crystal, space group, system, theory, remark, result
HfB2, P6/mmm, "O interstitial defect (O_i), most stable site, O next to 1 B, O taken from O2 gas", r2SCAN+rVV10 on rescaled r2SCAN geometries, not checked against measurements, solution energy E_sol excluding zero-point energy 1.77 eV; ΔE_sol (with r2SCAN ZPE correction) 1.85 eV
"AlN(10-10), with one OH on each top Al and one H on each top N", -, "Zr atom (bonded to 4 Cl, and to 2 O of the surface) of intact adsorbed ZrCl4, coverage 1.08 per nm²", PBEsol ΔSCF on r2SCAN+rVV10 geometries, "not checked against measurements; the surface is metastable, as it has a lower form; less sure for a transition metal in a compound", shift in Zr 3d5/2 core ionisation energy relative to zirconium attached to 4 Cl in ZrCl4 gas -2.26 eV
amorphous In-Ga-Zn oxide (In:Ga:Zn = 1:4:1), -, "Ga atom (neighbours O at 1.83, 1.87 and 1.88 Å; H at 1.60 Å; nearest metal Ga at 3.04 Å; 1.6 Å from the defect) at an O vacancy holding one H (charge -1; as H on metal; the missing O was bonded to 1 In, 1 Ga and 1 Zn; nearest metals Ga at 1.7 Å, In at 2.0 Å, Zn at 2.2 Å, Ga at 3.2 Å and Ga at 3.7 Å)", r²SCAN, "such values missed their lab check; a learned potential made the glass; metals trap two of the electrons, and in HSE06 such forms are almost never as stable as charge +1", quadrupole interaction constant C_Q of the ⁷¹Ga nucleus 15.3 MHz; quadrupolar asymmetry parameter ηQ 0.53
O transfer to the surface (WOF4* → WF4* + O*) on the Si-terminated (112) slab of tetragonal WSi2 with a preadsorbed W layer of 18.5 atoms nm⁻², -, 1.24 nm² cell, harmonic transition-state theory on RPBE//rev-vdW-DF2, "an adsorbed state may be short-lived; it may split as it lands; the barrier may be too high, as the path starts above the reactants' lowest state; the surface itself rearranges; the layer is metastable; may be too fast, as any rise to the separated fragments isn't counted; further bonds break past the saddle", log10 of the forward rate constant in s⁻¹ at 200 °C 1.7; log10 of the forward rate constant in s⁻¹ at 300 °C 3.6; log10 of the forward rate constant in s⁻¹ at 400 °C 5.0
aqueous-phase scission of the silicon–germanium bond in Si(GeH3)(OH)F-GeH3 (a molecular model for SiGe) by the OH⁻ ion, -, "3 further explicit waters, etchant at 1 mol/L, associative path", B3LYP-D4/C-PCM, this method missed its lab check; ωB97M-V's barriers for Ge and SiGe are far above those from measured etch rates, ΔG at 25 °C from the lower to the upper of the two points defining the ωB97M-V barrier 47.4 kJ/mol
Ni2Si, Pnma, "P trapped at a vacancy of Ni, the lowest of the inequivalent Ni sites, P next to 8 Ni, one Si atom moved from its own site to a site of Ni", PBEsol on rescaled r2SCAN geometries, "not checked against measurements; the lowest interstitial has a host atom off its site, which may take a high barrier to reach; in the undisturbed crystal it would dissolve less, bind to vacancies more strongly and perhaps move faster; includes the vacancy's move to another kind of site", "interstitial P–vacancy binding energy without zero-point correction (positive = attractive) 2.55 eV; P–vacancy binding energy (relative to interstitial P, positive for attraction, with r2SCAN ZPE correction) 2.56 eV"
"freestanding Hf0.5Zr0.5O2 membrane with (101) faces and 6 cation layers, derived from the tetragonal P42/nmc polymorph", -, "indexed on a 3.6 × 3.6 × 5.2 Å cell, Hf and Zr in alternate planes, bare, doped with 1 Ba for Hf and 1 O vacancy per 45 Å² cell, dopants in the outermost cation layer", one-shot HSE06 on r2SCAN+rVV10 orbitals and geometries, not checked against measurements; the doped film is only metastable; the k-mesh can miss a band edge, ionization potential (IP) at the face nearest the dopants 6.44 eV; ionization potential on the side away from the dopants 7.68 eV; dopant-side electron affinity 1.01 eV; far-side electron affinity 2.26 eV; computed band-gap energy (counting any surface states) 5.42 eV
NbN, P-6m2, Mn migration by the interstitial mechanism, PBEsol on r2SCAN geometries, not checked against measurements, migration barrier in all three dimensions 2.83 eV; dissolution energy of Mn at the rate-limiting saddle point (reference: bulk manganese) 9.57 eV
otherwise H-covered Si(001)-2×1, -, "band of the antisymmetric Si-C stretch of C bonded to four Si (mixed with the rock of SiH2 bonded to C and Cl; the higher in wavenumber of 2 such; one mode per cell) at the reacting site after the step SiH2Cl2(g) → SiH2Cl* + Cl* (at the two atoms of one dimer (bare Si and bare C)), 2.4 nm² cell", PBEsol, the product may have lower forms, ⟨d⟩ of the stretching bonds 1.982 angstrom
non-crystalline In-Zn oxide of metal composition In:Zn = 1:3, -, "Zn atom (bonded to 5 O at 1.94 to 2.43 Å), defect-free, quenched sample 7", LAK on r2SCAN geometries, such values missed their lab check; a learned potential made the glass, zinc-67 quadrupolar coupling C_Q 27.8 MHz
"zb-GaN:Ca,Nb with Ca on 33.3% and Nb on 16.7% of cation sites", -, "stress-free, one quasi-random Ga24Ca16Nb8N48 cell", HSE06 on r2SCAN+rVV10 geometries, this method missed its lab check, computed band-gap energy (counting any defect levels) 1.70 eV
α-cristobalite SiO2(101) surface with 4.9 single silanol groups/nm², -, "reaction La-O-H* + Sn(NMe2)4 → La-O-Sn(NMe2)3* + HNMe2 (next cycle's ligand exchange; following O-H* + LaCp3 → O-La(C5H5)2* + CpH and then O-La(C5H5)2* + H2O → O-La(C5H5)(OH)* + CpH and then O-La(C5H5)(OH)* + H2O → O-La(OH)2* + CpH; the grafted La is bonded to two O and two OH of the surface), 1.63 nm² cell", HSE06-D3(BJ)//r2SCAN+rVV10, the reference surface relaxed to a lower form; the starting fragment isn't quite the equation's, "computed HOMO–LUMO gap of the thin slab before reaction (including surface states) 6.60 eV; top of the slab's occupied states referenced to vacuum before the step -7.79 eV; E_LUMO of the slab vs. vacuum (before the step) -1.19 eV; computed E_gap (thin slab, incl. surface states, TS) 4.60 eV; computed final-state band gap Eg of the thin slab (with surface states, without any gas-phase product) 4.40 eV; E_HOMO (slab, vs. vacuum, after reaction, any gas product removed) -5.72 eV"